First-principles data

- Cs<sub>2</sub>Y<sub>2</sub>Hg<sub>2</sub>SeS<sub>5</sub> (space group Amm2): DFT (r2SCAN) mixing energy relative to CsYHgSe<sub>3</sub> and CsYHgS<sub>3</sub> in the Cmcm structure 4.747 meV atom⁻¹